First-principles data

Compound; Space group; System; Method; Remark; Result
Ba₂AuSb(1 1 0) surface; Fm3̄m, #225; 14.3 Å slab; HISS; -; calculated direct gap Eg,dir 1.090 eV
YbOBr; P4/nmm, #129; -; sX-LDA; 4f levels left out; calculated direct gap Eg,dir 5.321 eV
TaIrZn₂(1 0 0) surface; I4̄m2, #119; 4.2 Å slab; DFT-r2SCAN; -; specific surface energy 1.91 J m⁻²
PdSbF₆; Fm3̄m, #225; -; WC; without LO-TO splitting; top zone-centre optical mode 396 1/cm
La₅Ru₂Ga; Fmmm, #69; Ca_La (site 1 of 3), 1-in-20 replacement; DFT-HSE06; -; ΔE_sub 0.39 eV
NiBi₂O₆(0 0 1) surface; P4₂/mnm, #136; 4.9 Å slab; DFT (LDA); -; workfunction 5.29 eV
Cd₂HgTe₃; -; film with its surfaces parallel to the (100) planes, film thickness ca. 14 Å, Miller–Bravais indices {11-20} in the hexagonal parent, S substitution at the outermost Te positions; DFT-r2SCAN; -; electron affinity χ 4.46 eV
Ti₅B₆; Cmmm, #65; Zr_Ti (site 3 of 3), 1-in-20 replacement; HISS; -; electronic DOS in a window of about ±0.4 eV centered on the Fermi energy 0.289 states/eV per atom
orthorhombic SrZrO₃; Pnma, #62; C_O (site 1 of 2), 1-in-24 replacement; DFT-r2SCAN; -; net spin magnetic moment per cell 2 μ_B
FeNiSb6; C2/m; neutral Sb vacancy (site 4 of 4), 32-atom cell; DFT-r2SCAN; -; "average displacement of first-nearest-neighbor atoms away from the defect site 0.082 angstrom; largest host-atom relaxation distance 0.413 angstrom"
FeRhCoGa; F4̄3m, #216; -; DFT-PBEsol; -; volume 12.3 Å3/atom
Nb2GaC MAX phase; P63/mmc; Si substituting for Ga, 1 in 8; DFT-PBEsol; -; electronic DOS in a window of about ±0.4 eV centered on the Fermi energy 0.403 states/eV per atom